Calculated properties

| compound | space group | system | method | result |
|---|---|---|---|---|
| Hf2Zr3Rh | Cmmm | - | DFT (r2SCAN) | elastic constant (C11) 180 GPa; elastic constant (C12) 67.3 GPa; elastic constant (C13) 87.9 GPa; elastic constant (C22) 179 GPa; elastic constant (C23) 81.8 GPa; elastic constant (C33) 162 GPa |
| K3SrIn3I8 | R-3m | - | r²SCAN+rVV10 | energy of formation -1.2 eV/atom |
| In7Sn2 | P-31m | 119Sn Mössbauer spectrum | DFT (r2SCAN) | isomer shift against CaSnO3 or SnO2 (Sn) 2.90 mm/s; quadrupole splitting (Sn) 0.10 mm/s |
| ZrNiAl | Pnma | - | DFT (r2SCAN) | plasma frequency 3.40 eV; rms Fermi velocity 3.26 ×10⁵ m/s; resistivity times mean free path 14.8 ×10⁻¹⁶ Ω m²; lowest plasma frequency 2.58 eV; highest plasma frequency 4.55 eV; resistivity times mean free path along best axis 8.59 ×10⁻¹⁶ Ω m² |
| Cs2NaTi3F12 | R-3m | - | r²SCAN+U | electron mass (in the ab plane) 9.3 m_e; electron mass (along c) 34 m_e |
| La3Au2As4 | C2/m | - | r²SCAN+rVV10 | permittivity at 633 nm (ε1) 10; permittivity at 633 nm (ε2) 16 |
| Na2Cd(SeO4)2·2H2O | P21/c | - | DFT (r2SCAN) | electron mass (at 2° from c) 0.45 m_e; electron mass (along b) 0.51 m_e; electron mass (at 2° from the normal to the bc plane) 0.54 m_e |
| Dy2Pd2Cd | P4/mbm | - | DFT (r2SCAN) | mean Bader basin volume (Dy) 17.0 Å³; mean Bader basin volume (Pd) 24.3 Å³; mean Bader basin volume (Cd) 25.5 Å³ |
| C9H21AuBr5P | Cc | - | r²SCAN+rVV10 | volume 12 Å³/atom |
| Sc4RhGa3 | Pmm2 | - | DFT (r2SCAN) | mean Bader basin volume (Sc) 12.2 Å³; mean Bader basin volume (Rh) 27.1 Å³; mean Bader basin volume (Ga) 25.4 Å³ |
| SrY2Te4 | Cmcm | - | r²SCAN+rVV10 | elastic constant (C11) 85.4 GPa; elastic constant (C12) 31.6 GPa; elastic constant (C13) 26.3 GPa; elastic constant (C22) 66.4 GPa; elastic constant (C23) 34.2 GPa; elastic constant (C33) 71.5 GPa |
| Nd6Si4S17 | P-1 | - | DFT (r2SCAN) | hole mass (at 15° from a) 3.8 m_e; hole mass (at 15° from [11−1]) 11 m_e; hole mass (at 21° from b) 16 m_e |
| ZrGeF6 | Fm-3m | - | DFT (r2SCAN) | bulk modulus 64 GPa |
| CsAgPtF6 | P312 | - | DFT (r2SCAN) | electron mass (in the ab plane) 7.1 m_e; electron mass (along c) 15 m_e |
| ThVO4F | C2/m | - | DFT (r2SCAN) | electrons per atom (filled shells, Th 6d) 1.2; band centre from the valence band top (filled shells, Th 6d) -3.20 eV; electrons per atom (filled shells, Th 5f) 0.6; band centre from the valence band top (filled shells, Th 5f) -2.14 eV; electrons per atom (filled shells, V 3d) 2.9; band centre from the valence band top (filled shells, V 3d) -2.98 eV |
| Y8Ag2In | C2/m | - | DFT (r2SCAN) | elastic constant (C11) 85.0 GPa; elastic constant (C12) 28.9 GPa; elastic constant (C13) 40.0 GPa; elastic constant (C22) 91.0 GPa; elastic constant (C23) 38.6 GPa; elastic constant (C33) 80.4 GPa |
| Sc3ZrTi2N6 | C2/m | - | DFT (r2SCAN) | daylight through a 10 nm film 75 %; width of hyperbolic range 0.00 eV; mean interband ε2 from 800 to 2500 nm 4.1 |
| RbNp(PO4)2 | P-3 | - | DFT (r2SCAN) | volume 16 Å³/atom |
| Sc2CrVO6 | R3 | - | hybrid DFT (HSE06) | theoretical least direct gap 3.18 eV |
| Ca2CoF6 | P2_1/c | - | hybrid DFT (HSE06) | theoretical band gap 5.1 eV |
| Sr2Ca6Pt | Fm-3m | - | DFT (r2SCAN) | plasma frequency 2.90 eV; rms Fermi velocity 4.88 ×10⁵ m/s; resistivity times mean free path 29.8 ×10⁻¹⁶ Ω m²; spin polarisation of current 5 % |
| CsTlF2 | C2/m | - | DFT (r2SCAN) | volume 25 Å³/atom |
| ZnMnO3 | C2/m | - | r²SCAN+U | net moment 0.0 μB/atom |
| V2Ru5AlB2 | P4/mbm | - | DFT (r2SCAN) | energy of formation -0.5 eV/atom |
| BaAg2GeS4 | I-42m | - | DFT (r2SCAN) | electron mass (in the ab plane) 0.21 m_e; electron mass (along c) 0.34 m_e |
| V3Cr2Al2 | R-3m | - | DFT (r2SCAN) | Curie temperature 1270 K; mean field temperature 2030 K; Curie Weiss temperature -1890 K; magnon bandwidth 822 meV |
| LaPt3 | R-3m | - | DFT (r2SCAN) | resistivity times mean free path along worst axis 28.7 ×10⁻¹⁶ Ω m² |
| La3InB | Pm-3m | - | DFT (r2SCAN) | unscreened plasma energy of free electrons 3.33 eV; lowest plasmon 10.56 eV; plasmonic quality −ε1/ε2 at 633 nm 0.08; sunlight absorbed by an opaque piece 44 %; daylight through a 10 nm film 29 %; mean interband ε2 from 800 to 2500 nm 29 |
| trivanadium pentoxide (V3O5) | P-1 | - | r²SCAN+U | elastic constant (C24) 29.5 GPa; elastic constant (C25) -9.8 GPa; elastic constant (C26) -2.2 GPa; elastic constant (C34) -13.5 GPa; elastic constant (C35) -0.3 GPa; elastic constant (C36) -2.7 GPa |
| Ge2PoO6 | P-31m | - | DFT (r2SCAN) | electron density of states mass 1.1 m_e; effective density of conduction states at 300 K 3e+19 per cm³; distance to the next conduction band 0.09 eV; hole mass 0.63 m_e; hole density of states mass 0.98 m_e; effective density of valence states at 300 K 2.4e+19 per cm³ |
| Rb2CeSnSe4 | P2/m | - | r²SCAN+rVV10 shifted to the HSE06 gap | refractive index at 589 nm (at 8° from a) 2.54; refractive index at 589 nm (nearly perpendicular to the ab plane) 2.63; refractive index at 589 nm (along b) 3.03 |
| ZnPtF6 | P-31c | - | DFT (r2SCAN) | nearest neighbours (Pt–F) 1.95 Å; nearest neighbours (Zn–F) 2.02 Å |